When TiAl (titanium monoaluminide) [P-3m1, no. 164] is calculated with PBEsol (remark: without LO-TO splitting), the ω<sub>max</sub>(Γ) is 349 cm^-1.
When Be (beryllium) [P6<sub>3</sub>/mmc, no. 194] (-0.75% isotropic strain within the (10-10) plane) is calculated with r2SCAN, the DOS within ~0.2 eV of E<sub>F</sub> is 0.056 states/eV per atom, the unscreened plasma energy averaged over polarisation directions is 5.953 eV, the directionally averaged resistivity–mean free path product is 18.88 10⁻¹⁶ Ω m², the strain-induced change in total energy is 0.994 meV atom⁻¹ and the average of the two in-plane principal stresses (tension taken as positive) is -2.711 GPa.
When ordered Mg<sub>0.5</sub>Hg<sub>0.5</sub>S [P-4m2, no. 115] is calculated with SevenNet-l3i5 (machine-learned potential), the frequency of the lowest Γ-point optical mode (negative values denote imaginary frequencies) is 55.22 cm^-1.
When chalcopyrite silver aluminum ditelluride is calculated with PBEsol, the formation enthalpy is -0.30 eV/atom.